Simulation summary

compound & symmetry & method & high-frequency dielectric constant (HSE06) & observed \\
\hline
CaPdF4 & #140 & HSE06, on the structure from r²SCAN+rVV10 & 2.56 & - \\
thortveitite-type In2Ge2O7 & - & HSE06, on the structure from r²SCAN & 3.41 & - \\
BaTe2O6 & #63 & HSE06, on the structure from r²SCAN+rVV10 & 4.00 & - \\
Ge4SeS3 & P-1 & HSE06, on the structure from r²SCAN+rVV10 & 10.77 & - \\
LiTaO2 & #194 & HSE06, on the structure from r²SCAN & 7.18 & - \\
HfO2 & #60 & HSE06, on the structure from r²SCAN+rVV10 & 4.13 & HfO2 (phase not stated): electronic permittivity = 4 (from refractive index squared) \\
Ti3SnO8 & #65 & HSE06, on the structure from r²SCANh & 5.38 & - \\
DyCrTeO6 & #163 & HSE06, on the structure from r²SCAN+U & 3.81 & - \\